DFT results

r2SCAN+rVV10 run on Ag(111) slab, initially bare, with H surface coverage of 4.6 atoms per square nanometre, lateral cell area of 0.86 nm² finished: initial mean Bader charge of surface Ag later bonded to 1 added H = -0.02 e, post-modification mean Bader charge of surface Ag bound to 1 added H = 0.06 e, mean Ag–Ag back-bond length before modification, for back bonds that stay intact, surface Ag bonded to 1 of the added H = 2.881 Å, average backbond length to Ag after the modification for surface Ag bound to 1 of the added H (intact backbonds only) = 2.887 Å
DFT-PBEsol run on Ta (tantalum) [Im-3m], Sc solute substituting for Ta at the 71° mixed dislocation with Burgers vector 1/2⟨111⟩, b = 1/2⟨111⟩, ξ ∥ ⟨111⟩, (110) glide plane, defect repeated periodically every 8.5 Å along the line finished: shortest interatomic distance to Sc at the core = 2.88 Å, net charge of Sc at the dislocation core from Löwdin population analysis = 0.35 e, distance r from the core center, most stable site = 2.3 Å, excess Voronoi volume of its most stable site in the clean dislocation core = 9.8 %
TASK on r2SCAN+rVV10 geometries run on shorted MIM capacitor with a wurtzite AlN(0001) dielectric and Pt(111) electrodes, 8 cation planes thick, fcc Pt strained to fit the film, abrupt single-domain model, with 2/3 N added for each outermost cation at its top interface, polarized away from the top interface (remark: the same calculation in HSE06 missed its lab check; an electrode reconstructed) finished: EC − EF at the interface that the polarisation points away from = 4.67 eV, electron barrier Φe at the interface with positive bound polarization charge = 4.41 eV, p-type Schottky barrier with polarisation pointing away from the interface = 1.33 eV, p-type SBH (polarization into the interface) = 1.59 eV
ωB97M-V/SMD//B3LYP-D4 run on WO2(OH)-OWO2OH + 2 HF reaction (aqueous, W-O cleavage, WO3 cluster model), pathway with the new ligand coordinating to the metal first, 3 additional explicit waters, preformed etchant complex at 1 mol/L (remark: this method missed its lab check; includes the metal's uptake of water; the metal may hold too few waters; forms with a further bridge, which can be much lower, were left out) finished: electronic energy ΔE of the product complex referenced to the free reactants = -129.4 kJ mol⁻¹
rev-vdW-DF2 run on single Al atom adsorbed on the S side of free-standing 2H Janus WSSe monolayer (remark: a shallow level, mostly set by the cell's size; depends on the cell's size; such values missed their lab check) finished: donor level (+/0) above Ev = 1.30 eV, donor ionization energy (+/0) = 0.44 eV, position of the +1/0 defect transition level relative to E_vac = -4.34 eV
r2SCAN with half a core hole run on amorphous ternary oxide containing indium and gallium in a mole ratio of 3 to 1, O atom (neighbours In at 2.12 Å (which has 5 O), In at 2.21 Å (5 O), In at 2.21 Å (6 O), In at 2.23 Å (6 O); 2.67 Å from the defect) at an O vacancy (charge 0; the missing O was bonded to 4 In; nearest metals In at 1.8 Å, In at 2.0 Å, In at 2.4 Å, In at 2.6 Å and In at 3.3 Å) (remark: such values missed their lab check; a learned potential made the glass; it may ionize in a larger cell) finished: oxygen K-edge absorption threshold shift ΔE relative to the same atom in the absence of the defect = -0.46 eV, O K-edge XAS centroid shift vs. the same atom in the defect-free structure = -0.13 eV
r2SCAN on HSE06 geometries run on hafnon (hafnium silicate), La incorporated on the Hf sublattice, charge +1, spin 1, about C1 symmetry, nucleus: O with 1 Si at 1.60 Å, 1 Hf at 2.12 Å and 1 La at 2.44 Å, 2.42 Å from the atom with the most spin (remark: the defect's images may have set the spin's place; in a test radical the isotropic part was over 25% off the all-electron value) finished: Fermi contact hyperfine coupling a_iso of ¹⁷O = -5.04 MHz, ¹⁷O anisotropic HFCC A_aniso (A∥ = A_iso + 2A_aniso) = -8.82 MHz
RPBE//r2SCAN+rVV10 run on AlOF in amorphous form, ligand transfer F* + AlCl(CH3)2 → Cl* + AlF(CH3)2, which hands Cl to a top Al atom (originally bonded to 4 F and 2 O), lateral cell area of 1.39 nm² (remark: not checked against measurements; one site of one small amorphous model; the starting site has a lower form) finished: energy of the most strongly bound state found relative to the separated reactants = -0.79 eV, ΔE (most strongly bound state found → separated products) = 1.29 eV
hybrid DFT (HSE06) run on an O vacancy with 2 N in place of 2 O beside it near the interface of amorphous Al2O3 on amorphous SiO2, 1.2 Å into the amorphous Al2O3 from interface 1 (remark: one site in one model; this method missed its lab check) finished: isotropic Al-27 hyperfine coupling constant of the atom with the largest spin density, charge state -1 = 657.9 MHz
DFT (r2SCAN) run on amorphous ternary oxide containing indium and zinc in a mole ratio of 2 to 1, O atom (bonded to 2 In and 2 Zn; 3.35 Å from the defect) at an O vacancy with one H 3.7 Å away (charge -1; as H on metal; the missing O was bonded to 1 In and 2 Zn; the metals nearest to the vacant site are Zn at 1.7 Å, In at 1.8 Å, Zn at 1.8 Å, Zn at 3.0 Å and In at 3.4 Å) (remark: not checked against measurements; a learned potential made the glass; it may ionize in a larger cell; metals trap two of the electrons, and in HSE06 such forms are almost never as stable as charge +1; without the cell's charged background, about 0.2 eV higher per unit of positive charge; with the core hole its sign may differ) finished: initial-state O 1s core-level shift (CLS) from the mean O binding energy in the defect-free film = -0.03 eV, O 1s binding energy shift without final-state effects, relative to the same atom in the absence of the defect = -0.06 eV
DFT (r2SCAN) run on CaF2 [Fm-3m], Sc migration by the vacancy mechanism, path: the lowest for long-range travel, on Ca's site, paired with a vacancy of Ca, charge -1 (remark: not checked against measurements) finished: migration barrier = 2.26 eV, migration volume (positive if pressure raises the barrier) = 20.3 Å3, strain derivative of the migration barrier for biaxial strain in the (001) plane (tensile positive), minimum over orientations = -196 meV/%, highest slope of migration energy vs. tensile biaxial strain in the (001) plane among hop orientations = -110 meV/%, min. dE_m/dε over orientations (uniaxial stress ∥ [110], tensile ε > 0) = -83 meV/%, largest (most positive) strain coefficient of the migration energy among orientations, under uniaxial tension along [110] = 25 meV/%
ωB97X-D3(BJ) run on gas-phase reaction W(OH)3Cl2 + H2O → W(OH)4Cl + HCl finished: length of the reacting W–Cl bond in the first reactant = 2.28 Å, Mayer bond order of the reacting W-Cl bond in the first reactant = 1.09, Hirshfeld stockholder charge of the first reactant's tungsten atom = 0.72 e, internuclear distance of the reacting H–O bond in the second reactant = 0.96 Å, MBO(H–O) for the reacting bond in the second reactant = 1.00
r2SCAN molecular dynamics run on amorphous HfO2 with 6.7 OH per nm², then modified (OH replaced by F: 1.7 per nm²), recoil ejection of HfF from the surface, kick along the outward normal to the group HfF as a whole, which has 5 Hf-O bonds to the surface and whose Hf lies 3.22 Å below the highest atom, 1.19 nm² cell at 0 K, one trajectory after a recoil of 17.91 eV, the departing fragment being the kicked atoms with any ligands that hung on them, less any that have broken away (remark: may be off, as the trajectory didn't conserve energy well; a learned potential made the glass) finished: inward force on the departing fragment at 133.3 fs = -0.56 eV/Å, inward force on the departing fragment at 164.43 fs = 1.73 eV/Å, inward force on the departing fragment at 198.84 fs = 0.33 eV/Å, inward force on the departing fragment at 236.04 fs = -0.23 eV/Å, inward force on the departing fragment at 272.04 fs = 1.11 eV/Å, inward force on the departing fragment at 305.04 fs = 0.92 eV/Å
DFT (r2SCAN) run on amorphous phase of In-Ga-Zn-O with 4:1:1 cation stoichiometry, H atom (neighbours Ga at 1.72 Å (which has 2 O), In at 2.07 Å (5 O), In at 2.34 Å (5 O); nearest O at 2.58 and 2.86 Å) at an O vacancy holding one H (charge 0; as H on metal; the missing O was bonded to 3 In; nearest metals Ga at 2.0 Å, In at 2.3 Å, In at 2.3 Å, In at 2.6 Å and In at 3.7 Å) (remark: not checked against measurements; a learned potential made the glass; the structure isn't a minimum in HSE06; it may ionize in a larger cell; this form is never the stable one in HSE06) finished: isotropic hyperfine constant A_iso of ¹H = 102 MHz, smallest-magnitude principal value of the ¹H hyperfine tensor = 97.0 MHz, A_mid(¹H) (hyperfine principal value of intermediate magnitude) = 97.0 MHz, principal value of A(¹H) with the largest magnitude = 111 MHz
PBEsol + Kubo-Greenwood run on RuAl (ruthenium aluminide) [Pm-3m], randomly distributed Rh_Ru substitutional defects, 6.1 defects per 100 lattice sites, i.e. 12% of the Ru sublattice, static lattice, directionally averaged finished: residual (zero-temperature) resistivity = 4.2 μΩ-cm, specific residual resistivity of the defects ρ0/c = 0.68 μΩ cm per % of sites
rev-vdW-DF2 run on pristine Cu(100), ordered monolayer of the thiol C11H25NS (R-SH → RS* + ½ H2, R = 11-aminoundecyl), 4.51 molecules/nm², 2 per cell (remark: this kind of calculation missed its lab check; without the metal adatoms that real thiolates bind; such tilts were far too large) finished: mean θ_tilt (tail axis to surface normal) = 36.5 °
HSE06 ΔSCF on r2SCAN+rVV10 geometries run on chlorinated α-Al2O3(0001), with 5.1 terminal Cl and 5.1 bridging OH per nm², O atom (in C4H10AlO; bonded to C and Al, and to Al of the surface) of the adsorbed product of the step O-H* + AlMe2(OiPr) → O-AlMe(OiPr)* + CH4, coverage 0.73 per nm² (remark: not checked against measurements; the product may have lower forms) finished: O 1s binding energy shift relative to O bonded to C and Al in gas-phase AlMe2(OiPr) = 1.91 eV
DFT (r2SCAN) run on heavily doped InP (F-43m) with 3.12% substitution of In by Hf ([Hf] = 6.1×10²⁰ cm⁻³), ordered neutral dopants, r2SCAN+rVV10 lattice parameters of the pristine host, spin-orbit coupling neglected (remark: not checked against measurements; dopant states pin the Fermi level, so the carrier count is an estimate) finished: Fermi energy measured from the bottom of the conduction band = 0.476 eV
DFT (r2SCAN) run on amorphous In-Zn oxide (In:Zn = 1:1), Zn atom (bonded to 4 O; 3.90 Å from the defect) at an O vacancy (charge +2; the missing O was bonded to 4 In; nearest metals In at 1.7 Å, In at 2.5 Å, In at 2.7 Å, In at 2.7 Å and Zn at 3.5 Å) (remark: not checked against measurements; a learned potential made the glass; the structure isn't a minimum in HSE06; without the cell's charged background, about 0.2 eV higher per unit of positive charge; with the core hole its sign may differ) finished: initial-state Zn 1s core-level shift (CLS) from the mean Zn binding energy in the defect-free film = 0.12 eV, Zn 1s binding energy shift without final-state effects, relative to the same atom in the absence of the defect = -0.08 eV
LAK on r2SCAN geometries run on amorphous ternary oxide containing indium and gallium in a mole ratio of 1 to 1, O atom (bonded to 1 In and 2 Ga; 3.72 Å from the defect) (the higher in coupling of 2 such) at interstitial H (charge -1; as a hydroxyl; nearest metals In at 2.4 Å, Ga at 2.6 Å, In at 2.8 Å, Ga at 3.1 Å and Ga at 3.3 Å) (remark: such values missed their lab check; a learned potential made the glass; metals trap two of the electrons, and in HSE06 such forms are almost never as stable as charge +1) finished: electric quadrupole coupling constant C_Q of the O-17 nucleus = 4.36 MHz
r2SCAN+rVV10 run on pristine Ti(0001), surface Ti atom (bonded to H and 9 Ti; 0.1 Å below the adsorbate-free surface's top heavy atom; one of 2 alike) beside the adsorbed product of the step SiH4 → SiH3* + H*, adsorbed at a surface density of 0.84 × 10¹⁴ per cm² (remark: the product may have lower forms) finished: d_Ti-H = 1.96 Å, min. Ti-Ti bond distance = 2.74 Å, longest Ti–Ti bond length = 3.00 Å
ωB97M-V/C-PCM//B3LYP-D4 with no outer waters run on aqueous speciation reaction [WO2(C2H3O2)(OH)(H2O)2] + C2H4O2 = [WO2(C2H4O2)2(OH)2] + H2O, ligand, in any protonation state: acetate (remark: not checked against measurements, and ωB97M-V/SMD's mean absolute error on binding constants is 9.3 log units) finished: log K value for the reaction at 25 °C = -0.1
hybrid DFT (HSE06) run on wurtzite gallium nitride, defect pair of Be incorporated on the Ga sublattice and Be incorporated on the Ga sublattice, charge -1, spin 1/2, about Cs symmetry, nucleus: Ga with 4 N at 1.95 Å, 5.13 Å from the atom with the most spin (remark: the isotropic part lacks core polarization) finished: principal value of A(⁶⁹Ga) closest to zero = 1.24 MHz, intermediate-magnitude principal value of the ⁶⁹Ga hyperfine tensor = 1.33 MHz, largest-magnitude principal value of the ⁶⁹Ga hyperfine tensor = 5.09 MHz
RPBE on r2SCAN geometries run on Zn substituting for Ru in amorphous Ru50Ti50, mean across local environments, one per site (remark: not checked against measurements; a learned potential made the glass) finished: substitution energy relative to bulk Zn and bulk Ru = 0.21 eV
rev-vdW-DF2 run on bilayer of GaSe-type GaInS2 (S-In-Ga-S from the bottom) on SnSe2 in AbC CbbC stacking, sites labeled bottom to top, uppercase for anions and lowercase for cations, strained to the same lattice parameter (remark: not checked against measurements; sensitive to the choice of valence shells) finished: energy relative to AbC AccA stacking = 72.63 meV per unit cell, vertical distance between the nearest atomic planes of adjacent layers = 3.678 Å
DFT-PBEsol run on (101)-oriented alpha-cristobalite SiO2 with 4.9 Q3 Si-OH surface sites per nm², band of the rock of CH3 bonded to O (4 modes per cell) at the reacting site after the step O-Hf(OMe)3* + H2O → O-Hf(OH)(OMe)2* + MeOH (earlier: Hf(OMe)4 monomer binds at O-H and loses OMe as MeOH), lateral cell size 1.6 nm² (remark: not checked against measurements; the product may have lower forms) finished: infrared intensity I⊥ (per cell, field perpendicular to the surface plane) = 3.4 km/mol
hybrid DFT (HSE06) run on rutile tin dioxide, defect pair of a Sn monovacancy and Ta incorporated on the Sn sublattice, charge -2, spin 1/2, about C1 symmetry, nucleus: Sn with 6 O at 1.93 to 2.12 Å, 2.1 Å from the atom with the most spin finished: integrated spin magnetization in the atom's Voronoi volume = -0.005 electrons, site-projected net spin of s character (PAW sphere) = -0.004 electrons, Np↑ − Np↓ in the atom's PAW sphere = -0.007 electrons, d-orbital spin population in the atom's PAW sphere = -0.001 electrons, f-orbital spin population in the atom's PAW sphere = 0.002 electrons
hybrid DFT (HSE06) run on c-silicon, defect pair of a substitutional In dopant and a substitutional Ga dopant, M_tot = 1 μ_B at q = -1, M_tot = 0 μ_B at q = -2 (remark: the pair isn't bound at some charges) finished: generalised configuration coordinate offset ΔQ between the -1 and -2 charge states = 1.68 amu^½ Å, peak atomic displacement for the -1/-2 charge-state pair = 0.10 Å
hybrid DFT (HSE06) run on V_O complex with 2 N replacing 2 neighboring O, near the a-Al2O3/a-InGaZnO4 interface, z = 5.1 Å into amorphous Al2O3, with z = 0 at interface 1 (remark: one site in one model; a metastable level; the defect moves or rebonds away from this site; includes a wider rearrangement of the stack; an unsure charge correction; this method missed its lab check) finished: (+5/+4) charge transition level above the VBM of amorphous InGaZnO4 = 2.59 eV
rev-vdW-DF2//r2SCAN+rVV10 run on amorphous Si2N2O with 1.7 NH2, 3.4 OH and 3.4 NH per nm², etch step (*N)(*O)2Si(NH2) + H2O(g) → (*O)2Si(NH2)(OH) + *NH (H2O breaking the Si-N back bond), at the Si that starts bonded to O at 1.63, O at 1.64, N at 1.71 and N at 1.72 Å, whose 1.72 Å bond breaks, 1.18 nm² cell (remark: not checked against measurements; its edge-sharing tetrahedra may be unusually reactive; one patch of a glass that a learned potential made; one site of one small amorphous model; the surface is metastable, as it has a lower form) finished: reaction energy from separated reactants to product = 0.06 eV
harmonic transition-state theory on rev-vdW-DF2 run on adsorbed Al(CH3)3 splitting into adsorbed Al(CH3)2 and adsorbed CH3 on the Al-terminated (110) facet of Al3Ti, precovered with 3.6 CH3CH(CH3)O nm⁻², simulation cell of 1.4 nm² in the surface plane (remark: this method missed its lab check on clean surfaces' barriers; the layer rearranges into a higher form than its reference, and a lower one may exist; an adsorbed state may be short-lived; the saddle has no imaginary mode on a rigid slab) finished: common logarithm of the rate constant of the back reaction in s⁻¹ per site, at 300 °C and unit coverages = 2.6
hybrid DFT (HSE06) run on wurtzite zinc oxide, defect pair of an O monovacancy and In incorporated on the Zn sublattice, net magnetization 0 μB (q = +3), 1 μB (q = +2), metastable geometry for q = +2 (remark: one charge is never the lowest (negative U); the pair isn't bound at some charges; one vibration describes it poorly; from an extrapolated curve; such values missed their lab check) finished: Huang–Rhys factor in charge state +2, starting from the geometry of charge state +3 = 77